First-principles data

| Crystal | Case | Functional | Remark | Result |
|---|---|---|---|---|
| one Cl atom replacing one O atom in amorphous In-Ga-Zn oxide (In:Ga:Zn atomic ratio 3:2:1) | EF = E_CBM, chemical potentials from ½Cl₂ and ½O₂, O site with bonds of 1.88 Å to Ga, 1.98 Å to Zn, and 2.36 and 2.58 Å to In before substitution | HSE06 | a learned potential made the glass; not checked against measurements; one site in one model | formation energy (charge +1) 1.24 eV |
| (100) face of β-ZrF₄ | ligand transfer F* + AlCl2(CH3) → Cl* + AlFCl(CH3), which hands Cl to a top Zr atom (originally bonded to 6 F), A = 1.54 nm² per surface cell | r²SCAN+rVV10 | not checked against measurements | adsorption energy before reaction (negative if bound) -1.84 eV; reaction energy (from the separated reactants to the separated products) 0.01 eV; reaction energy (from the separated reactants to the adsorbed products, before desorption) -2.01 eV; desorption energy of the gaseous product 2.03 eV |
| amorphous SiO₂ surface with an OH density of 4.1 nm⁻² | reaction O-SiPh(OMe)2* + H2O → O-SiPh(OH)(OMe)* + MeOH (co-reactant's ligand exchange; following O-H* + SiPh(OMe)3 → O-SiPh(OMe)2* + MeOH; the grafted Si is bonded to one O of the surface), lateral cell area of 1.45 nm² | rev-vdW-DF2//r²SCAN+rVV10 | r2SCAN+rVV10 missed its lab check on barriers; a higher saddle may lie on the way; one patch of a glass that a learned potential made | activation barrier (from the adsorbed state) 1.18 eV; transition-state energy (relative to the separated reactants) 0.61 eV; reverse barrier (from the adsorbed products) 0.67 eV |
| AB-type thermal ALD of Mo on the Mo(110) surface (A = MoO₂(acac)2, B = (CH₃)₃CNH₂) | doses: 10 Pa for 2 s then 100 Pa for 10 s, with 5 s purges, acac: acetylacetonate | a mean-field microkinetic model on rev-vdW-DF2 (worse than guessing on published processes) | this model missed its lab check; the model has no sink for the precursor's carbon, so any that stays limits growth; no growth of Mo, with solid C favoured; that may be false, as this functional puts deposition too far uphill | net Mo growth per cycle (100 °C) 0.00 atoms/nm²; net Mo growth per cycle (200 °C) 0.00 atoms/nm²; net Mo growth per cycle (300 °C) 0.00 atoms/nm² |